First-principles data

- α-cristobalite SiO2(101) with 4.9 single silanols per nm², band of the Si-O stretch of OH bonded to Si (mixed with the motion of the slab's own bonds; bend of OH bonded to Si; 2 modes per cell) at the reacting site before the step O-SiMe3* + InMe3 → O-InMe2* + SiMe4 (earlier: SiMe3(NMe2) binds at O-H and loses NMe2 as HNMe2), 1.6 nm² cell: r2SCAN+rVV10 (remark: not checked against measurements) infrared intensity I⊥ (per cell, field perpendicular to the surface plane) 7.7 km/mol
- InGaZnO4 in the R3m structure with 11.1% As occupancy of the In positions (dopant density 1.4×10²¹ cm⁻³), crystal with separate Ga and Zn layers, neutral dopants in a periodic supercell, undoped r2SCAN lattice parameters, Cs site symmetry, without SOC: TASK on r2SCAN geometries (remark: not checked against measurements; another form is close in energy, and other methods may prefer it) calculated mean in-gap impurity-band position ⟨EIB⟩ − E_VBM 0.89 eV, calculated low-energy edge of the impurity band in the forbidden gap, measured from the VB top 0.72 eV, calculated in-gap impurity band maximum above the valence band edge 0.93 eV, in-gap impurity band filling 100 %, As character of the in-gap impurity band 24 %, contribution of the atoms neighboring As to the in-gap impurity band 62 %
- clean Ag(111), band of the antisymmetric Si-C stretch of CH3 bonded to Si (mixed with the rock of CH3 bonded to Si; one mode per cell) at the reacting site after the step SiMe3(NMe2) → SiMe3* + NMe2*, slab model with a cell area of 1.2 nm²: PBEsol (remark: such values missed their lab check in r2SCAN+rVV10; the product may have lower forms) harmonic wavenumber 651 cm^-1
- amorphous indium gallium zinc oxide (In:Ga:Zn = 4:1:1 in atomic ratio) with interstitial hydrogen, S2 (174-atom structural model): r2SCAN + transition-state theory (remark: a learned potential made the glass; the activation energy is too high, to judge by measurements) common logarithm of the defect's diffusion coefficient in cm² s⁻¹, charge state +1, 100 °C -16.0
- adsorbate-free monoclinic ZrO2(-111) surface, ordered monolayer of the sulfonic acid C10H5F17O3S (R-SO3H → RSO3* + H*, R = 1H,1H,2H,2H-perfluorodecyl, H* on a surface anion), molecules packed at 2.25 per nm², 1 to a cell: optB88-vdW on rev-vdW-DF2 geometries (remark: not checked against measurements) SAM formation energy per molecule vs the unfunctionalized surface and gas-phase precursor (negative if exothermic) -4.17 eV
- chlorine incorporated in place of oxygen in an amorphous oxide of In, Ga and Zn in the atomic ratio 1:4:1, mean across sites: HSE06 + transition-state theory with r2SCAN prefactors (remark: a learned potential made the glass; not checked against measurements; a lower hop is often missed; one hop doesn't show how mobile it is) log10 of the lowest-barrier Cl jump rate, s⁻¹, charge state +1, T = 100 °C -11.1, log10 of the lowest-barrier Cl jump rate, s⁻¹, charge state +1, T = 250 °C -4.2, log10 of the lowest-barrier Cl jump rate, s⁻¹, charge state +1, T = 400 °C -0.4
- wurtzite GaN alloyed with Mg and Sn at 12.5% and 12.5% of the cation sites, respectively, unstressed single-domain crystal, disorder represented by a single Ga36Mg6Sn6N48 quasirandom cell: r2SCAN+rVV10 (remark: not checked against measurements) elastic stiffness constant C11 318 GPa, elastic stiffness constant C12 126 GPa, elastic stiffness constant C13 96 GPa, elastic stiffness constant C33 330 GPa, elastic stiffness constant C44 84 GPa
- Hf/Hf(0001), single adatom at an A-type step: transition-state theory on PBEsol (remark: the same calculation in r2SCAN+rVV10 missed its lab check on barriers; the search for paths was incomplete) hopping rate per path along the step edge, at its foot, at 25 °C 5.5 s⁻¹, hopping rate per path along the step edge, at its foot, at 100 °C 1200 s⁻¹, hopping rate per path along the step edge, at its foot, at 250 °C 560000 s⁻¹, hopping rate per path along the step edge, at its foot, at 400 °C 1.7e+07 s⁻¹
- m-HfO2, N-for-O substitution paired with a vacancy on the O sublattice, at O sites with 3 Hf neighbors (average 2.08 Å) and 3 Hf neighbors (average 2.08 Å), spin moment 1 μB in the +2 charge state and 0 μB in the +1 charge state, with the +1 charge state in a metastable structure: HISS (remark: one charge is never the lowest (negative U); the host also self-traps holes; such values missed their lab check) vertical emission energy for recombination of a valence band hole with the defect in charge state +1 1.22 eV, vertical hole photoionization energy of the defect in charge state +2 3.83 eV
- Ga/Y co-doped zinc-blende AlN (4.17% Ga and 4.17% Y, as fractions of cation sites), unstressed, disorder represented by a single Al44Ga2Y2N48 quasirandom cell: r2SCAN+rVV10 (remark: not checked against measurements) energy referenced to the wurtzite polymorph 51.2 meV per formula unit
- a Ge dangling bond (backed by two Ge and one O) with added O near the interface of GeO2 on Ge(001), 0.8 Å into the Ge from interface 1: HSE06 (remark: one site in one model; the passivant also bonds to other atoms; its depth differs with its charge) integrated spin density in charge state -1 0.00 μB, d_min of the O atom (bond to Ge, q = -1) 1.748 angstrom, atomic charge of O in the intrinsic atomic orbital basis, charge state -1 -0.79 e
- a-HfO2/1L-MoS2 heterostructure, O atom (bonded to 3 Hf at 2.03 to 2.19 Å; 4.4 Å from the defect's centre; 6.6 Å into the amorphous HfO2 from the interface) at an O vacancy (charge +2; 5.1 Å into the amorphous HfO2 from the interface) in a stack: PBEsol ΔSCF on HSE06+D3(BJ) geometries (remark: atoms' shifts narrowly missed their lab check; one small model of the interface; includes a wider rearrangement of the stack) O 1s core-level shift relative to the same atom in the defect-free structure 0.84 eV, contribution of initial-state effects to the oxygen 1s XPS shift compared with the same atom without the defect 0.81 eV, O 1s chemical shift due to final-state effects, relative to the same atom in the defect-free system 0.03 eV